{"formula": "rhombohedral GeBi2Se4", "sg": "#166", "case": "under 1.5 GPa pressure", "xc": "r²SCAN", "theoretical band gap [eV]": 0.5}